- hexagonal Sc4InN3 (#194): DFT (r2SCAN) crystallographic density Dx 4.93 g/cc, E_hull (compound itself excluded from the hull) -1 meV per atom, E_coh 5.89 eV atom⁻¹, DOS at the Fermi level 0.24 per eV per atom
- tetragonal Ti5Re4Cu (#123): DFT (r2SCAN) crystallographic density Dx 11.68 g/cc, E_hull (compound itself excluded from the hull) 33 meV per atom, E_coh 6.14 eV atom⁻¹, DOS at the Fermi level 0.71 per eV per atom
- tetragonal Ti4NbC4 (#87): DFT (r2SCAN) crystallographic density Dx 5.34 g/cc, E_hull (compound itself excluded from the hull) 41 meV per atom, E_coh 7.06 eV atom⁻¹, DOS at the Fermi level 0.42 per eV per atom
- monoclinic IrGeAs (#14): DFT (r2SCAN) crystallographic density Dx 11.03 g/cc, E_hull (compound itself excluded from the hull) 6 meV per atom, E_coh 5.03 eV atom⁻¹, DOS at the Fermi level 0.03 per eV per atom
- pilsenite (Bi4Te3) (R-3m): vdW-DF3-opt2 crystallographic density Dx 8.36 g/cc, E_hull (compound itself excluded from the hull) -10 meV per atom, DOS at the Fermi level 0.02 per eV per atom; vs lab value: density = 8.45 g/cm³ (pilsenite)
- monoclinic PbSn3Se4 (#6): r2SCAN+rVV10 crystallographic density Dx 6.62 g/cc, E_hull (compound itself excluded from the hull) 9 meV per atom, E_coh 3.56 eV atom⁻¹
- monoclinic Ag2CuRuO4 (#10): r2SCAN+U crystallographic density Dx 7.27 g/cc, E_hull (compound itself excluded from the hull) 9 meV per atom
- Ba2LaMn3O7 (Pmmm): DFT (r2SCAN) crystallographic density Dx 6.19 g/cc, E_hull (compound itself excluded from the hull) 15 meV per atom, E_coh 5.56 eV atom⁻¹, DOS at the Fermi level 0.11 per eV per atom
- Ba8Bi4OF2 (I4/mmm): r2SCAN+rVV10 crystallographic density Dx 6.30 g/cc, E_coh 4.22 eV atom⁻¹
- trigonal KBa2As (#164): DFT (r2SCAN) crystallographic density Dx 2.73 g/cc, E_hull (compound itself excluded from the hull) 26 meV per atom, E_coh 2.77 eV atom⁻¹, DOS at the Fermi level 0.51 per eV per atom
- rhombohedral Hf2MnAl3 (#166): DFT (r2SCAN) crystallographic density Dx 8.06 g/cc, E_hull (compound itself excluded from the hull) 8 meV per atom, E_coh 4.94 eV atom⁻¹, DOS at the Fermi level 0.67 per eV per atom
- orthorhombic Y3GaS6 (#36): r2SCAN+rVV10 crystallographic density Dx 3.88 g/cc, E_hull (compound itself excluded from the hull) -10 meV per atom, E_coh 5.49 eV atom⁻¹
- trigonal Ge2SiAs3 (#164): r2SCAN+rVV10 crystallographic density Dx 5.91 g/cc, E_hull (compound itself excluded from the hull) 203 meV per atom, E_coh 3.56 eV atom⁻¹, DOS at the Fermi level 0.28 per eV per atom
- monoclinic Fe4(PO4)3 (#9): r2SCAN+U crystallographic density Dx 3.75 g/cc, E_hull (compound itself excluded from the hull) 16 meV per atom
- β-Zr (Im-3m): DFT (r2SCAN) crystallographic density Dx 6.62 g/cc, E_hull (compound itself excluded from the hull) 132 meV per atom, DOS at the Fermi level 1.69 per eV per atom; vs lab value: density = 6.47 g/cm³ (β, bcc, high-temperature phase, actual measurement temperature unclear)
- hcp Ni: DFT (r2SCAN) crystallographic density Dx 9.24 g/cc, E_hull (compound itself excluded from the hull) 47 meV per atom, E_coh 4.61 eV atom⁻¹, DOS at the Fermi level 1.53 per eV per atom; vs lab value: Ni (Fm-3m): cohesive energy = 4.44 eV per atom (extrapolated to 0 K); Ni (fcc, Fm-3m): density = 8.8 g/cm³ (298 K)
- δ-AlO(OH) (#31): DFT (r2SCAN) crystallographic density Dx 3.53 g/cc, E_hull (compound itself excluded from the hull) 26 meV per atom, E_coh 5.37 eV atom⁻¹; vs lab value: density = 3.533 g/cm³ (δ)
- tetragonal LaCoSi3 (#107): DFT (r2SCAN) crystallographic density Dx 5.58 g/cc, E_hull (compound itself excluded from the hull) -3 meV per atom, DOS at the Fermi level 0.37 per eV per atom
- orthorhombic Ca2AuN (#63): DFT (r2SCAN) crystallographic density Dx 6.15 g/cc, E_hull (compound itself excluded from the hull) -38 meV per atom, E_coh 4.01 eV atom⁻¹, DOS at the Fermi level 0.08 per eV per atom
- Li6Fe2O7 (P-1): r2SCAN+U crystallographic density Dx 3.25 g/cc, E_hull (compound itself excluded from the hull) -4 meV per atom
- ScHfSn (P63/mmc): DFT (PBEsol) crystallographic density Dx 9.02 g/cc, E_hull (compound itself excluded from the hull) 75 meV per atom, DOS at the Fermi level 1.29 per eV per atom
- tetragonal ordered Zr0.2Ti0.8C (#87), non-spin-polarized: DFT (r2SCAN) crystallographic density Dx 5.29 g/cc, E_coh 7.18 eV atom⁻¹, DOS at the Fermi level 0.131 per eV per atom
- rhombohedral NaInSe2 (#166): DFT (r2SCAN) crystallographic density Dx 5.12 g/cc, E_hull (compound itself excluded from the hull) -45 meV per atom, E_coh 3.15 eV atom⁻¹
- cubic La3CuCl3 (#214): r2SCAN+rVV10 crystallographic density Dx 4.80 g/cc, E_hull (compound itself excluded from the hull) 69 meV per atom, E_coh 4.62 eV atom⁻¹, DOS at the Fermi level 0.85 per eV per atom